## fragmentation of gas-phase Fe(CO)4(PH3)⁺ to CO⁺ and neutral Fe(CO)3(PH3)
ωB97M-V//ωB97X-D3(BJ) results
remark: not checked against measurements; the double hybrid and the other functionals disagree; a ground state's spin is unsure
D(0 K): 8.69 eV

## glassy InGaZnO4, In atom (neighbours O at 2.03, 2.10, 2.15, 2.40 and 2.53 Å; H at 1.92 Å; nearest metal Zn at 3.00 Å; 1.92 Å from the defect) at interstitial H (charge -1; as H on metal; nearest metals In at 1.9 Å, In at 2.0 Å, Zn at 3.3 Å, Zn at 3.3 Å and Ga at 3.3 Å)
HSE06 on r²SCAN geometries results
remark: such values missed their lab check, which had only other elements; a learned potential made the glass; usually not the lowest form at this charge
quadrupole coupling constant C_Q of ¹¹⁵In: -278 MHz
η (EFG): 0.34

## polar o-HfO2 with 9.38% of the cations replaced by Mn and 4.69% of the O sites left vacant as compensation, stress-free, one quasi-random Hf29Mn3O61 cell
HSE06 on r²SCAN+rVV10 geometries results
remark: not checked against measurements; the polar phase is strongly distorted
calculated bandgap energy (counting any defect levels): 3.82 eV

## 4H-silicon carbide, pair made of P at the Si position and O at the C position, 4H polytype, charge +2, spin 1/2, on the hexagonal site of C and the quasi-cubic site of Si, about Cs symmetry, nucleus: P with 3 C at 1.78 to 1.79 Å, part of the defect and with the most spin
PBEsol on HSE06 geometries results
remark: the isotropic part lacks core polarization; in a test radical the isotropic part was over 25% off the all-electron value
A_iso(³¹P): 693 MHz
anisotropic part of the ³¹P hyperfine tensor, (A∥ − a_iso)/2: 185 MHz

## WOCl4 on tetragonal WSi2(112) with Si termination
detailed balance with unit sticking on optB88-vdW//rev-vdW-DF2 results
remark: the same calculation in rev-vdW-DF2 missed its lab check on binding energies; some starts fell apart, so it may be short-lived
log10 of the desorption rate constant in s⁻¹ at 200 °C: -7.5
log10 of the desorption rate constant in s⁻¹ at 300 °C: -3.2
log10 of the desorption rate constant in s⁻¹ at 400 °C: -0.2

## bare (010) surface of β-Ga2O3, ligand transfer O* + SiF4 → O-SiF3* + F*, which hands F to a top Ga atom (originally bonded to 3 O), 1.37 nm² cell
r²SCAN+rVV10 results
remark: not checked against measurements; a higher saddle may lie on the way; the saddle covers only a later part of the step; the surface is metastable, as it has a lower form
ΔE‡ relative to the adsorbed state: 0.16 eV
saddle-point energy relative to the separated reactants: -1.97 eV

## Σ51 (551)[1-10] symmetric tilt grain boundary in fcc Ir
DFT (r2SCAN) results
remark: this method missed its lab check
grain boundary formation energy: 1.482 J/m^2
excess volume per unit area: 0.29 Å

## a rearranged form of hydroxylated hexagonal La2O3(0001), with OH, after replacing 5.0 OH per nm² by Br, 1.20 nm² cell
r²SCAN+rVV10 results
remark: a rebuilt layer, which a real surface needn't reach
average Bader charge, before surface modification, on surface La atoms that receive 2 added Br: 2.14 e
mean atoms-in-molecules (AIM) Bader charge after the modification for surface La having 2 added Br in its coordination shell: 2.09 e
mean d(La–O) of intact back bonds, pre-modification, surface La receiving 2 added Br: 2.514 Å
mean La–O back-bond length after modification, intact back bonds of surface La bonded to 2 added Br: 2.533 Å